1. Br6GeK2Zn (R3): r²SCAN+rVV10 shifted to the HSE06 gap refractive index at long wavelengths 1.85, electronic permittivity 3.44, refractive index at 589 nm 1.92, birefringence at long wavelengths 0.075, birefringence at 589 nm 0.079, Abbe number 17
2. weberite-type Na2O7Te2: r²SCAN shifted to the HSE06 gap refractive index at long wavelengths 1.85, electronic permittivity 3.42, refractive index at 589 nm 1.90, birefringence at long wavelengths 0.052, birefringence at 589 nm 0.057, onset of direct absorption at 1 per μm 3.23 eV
3. Br8CdK3Rb3 (R-3m): r²SCAN+rVV10 shifted to the HSE06 gap refractive index at long wavelengths 1.63, electronic permittivity 2.66, refractive index at 589 nm 1.66, birefringence at long wavelengths 0.003, birefringence at 589 nm 0.003, Abbe number 33
4. C14H14Mn2N2O16P2 (P-1): r²SCAN+rVV10 shifted to the HSE06 gap refractive index at long wavelengths 1.69, electronic permittivity 2.85, refractive index at 589 nm 1.72, birefringence at long wavelengths 0.282, birefringence at 589 nm 0.295, onset of direct absorption at 1 per μm 4.20 eV
5. FGe4Na5O16Pr4 (I-4): r²SCAN shifted to the HSE06 gap refractive index at long wavelengths 1.76, electronic permittivity 3.09, refractive index at 589 nm 1.78, birefringence at long wavelengths 0.007, birefringence at 589 nm 0.007, Abbe number 47
6. SrCaZr8(PO4)12 (P-1): r²SCAN shifted to the HSE06 gap refractive index at long wavelengths 1.66, electronic permittivity 2.74, refractive index at 589 nm 1.68, birefringence at long wavelengths 0.011, birefringence at 589 nm 0.011, Abbe number 49
7. Al2MoO10Se2 (Pnma): r²SCAN shifted to the HSE06 gap refractive index at long wavelengths 1.92, electronic permittivity 3.67, refractive index at 589 nm 1.95, birefringence at long wavelengths 0.159, birefringence at 589 nm 0.173, Abbe number 33
8. RbK5Bi2 (P3m1): r²SCAN+rVV10 shifted to the HSE06 gap refractive index at long wavelengths 2.80, electronic permittivity 7.84, refractive index at 589 nm 2.79, birefringence at long wavelengths 0.189, birefringence at 589 nm 0.495, onset of direct absorption at 1 per μm 0.63 eV
9. Cr2Li3O6Ti (P-1): r²SCAN+U shifted to the HSE06 gap refractive index at long wavelengths 2.09, electronic permittivity 4.39, refractive index at 589 nm 2.19, birefringence at long wavelengths 0.229, birefringence at 589 nm 0.334, onset of direct absorption at 1 per μm 2.37 eV
10. CuFSSr (P4/nmm): r²SCAN shifted to the HSE06 gap refractive index at long wavelengths 2.20, electronic permittivity 4.85, refractive index at 589 nm 2.30, birefringence at long wavelengths 0.118, birefringence at 589 nm 0.158, Abbe number 14
11. BiScTe3 (R3m): r²SCAN+rVV10 shifted to the HSE06 gap refractive index at long wavelengths 3.90, electronic permittivity 15.2, refractive index at 589 nm 5.12, birefringence at long wavelengths 0.127, birefringence at 589 nm 0.303, onset of direct absorption at 1 per μm 1.44 eV
12. CsZnInAs2 (C2/m): r²SCAN+rVV10 shifted to the HSE06 gap refractive index at long wavelengths 2.99, electronic permittivity 8.91, refractive index at 589 nm 3.48, birefringence at long wavelengths 0.310, birefringence at 589 nm 0.695, onset of direct absorption at 1 per μm 1.29 eV